First-principles data

compound, space group, functional, transverse elastic wave velocity in the polycrystal [km s⁻¹], θD^el [K]
scandium aluminum gallium nitride Sc₂AlGaN₄, Cm, PET-MAD-S 1.6 (machine-learned potential), 5.381, 819.0
Li2AlGaTe4, I-4, PET-OMat-S (machine-learned potential), 1.819, 192.7
indium aluminum gallium oxide InAlGa₂O₆, Cm, MACE-MPA-0 (machine-learned potential), 3.396, 501.4
yttrium scandium aluminum nitride YScAlN₃, P2/m, DFT-PBEsol, 4.990, 734.6
titanium nickel platinum silicide Ti₄Ni₃PtSi₄, P-43m, PET-OMat-S (machine-learned potential), 3.769, 504.4
Sc2AsPO8, I-4m2, DFT-PBE, 4.203, 620.7
ordered Mg₀.₂₅Zn₀.₇₅F₂, Immm, SevenNet-l3i5+D3(BJ) (machine-learned potential), 2.857, 420.2
SnCSi₆, Pm, DFT (LDA), 4.484, 561.5